{"compound": "tetragonal AgGaTe₂", "space_group": "#122", "method": "r²SCAN with spin-orbit coupling", "overall single-axis fraction of the VBM spin texture (r2SCAN) [%]": 50, "spin splitting at the bottom of the conduction band with the r2SCAN meta-GGA [meV]": 0.000, "r2SCAN k-linear spin-splitting coefficient at the CBM [eV Å]": 0.12, "Rashba character of the spin texture around the conduction band minimum in r²SCAN [%]": 0.00, "fraction of the CBM spin texture along a single axis (r2SCAN) [%]": 50, "r²SCAN-calculated overall uniaxial share of spin polarisation at the conduction band edge [%]": 50}
{"compound": "Be2TeSe", "space_group": "I-42d", "method": "r²SCAN with spin-orbit coupling", "overall single-axis fraction of the VBM spin texture (r2SCAN) [%]": 50, "spin splitting at the bottom of the conduction band with the r2SCAN meta-GGA [meV]": 0.000, "r2SCAN k-linear spin-splitting coefficient at the CBM [eV Å]": 0.00, "Rashba character of the spin texture around the conduction band minimum in r²SCAN [%]": 0.00, "valley splitting energy at the top of the valence band with the r2SCAN meta-GGA [meV]": 0.000}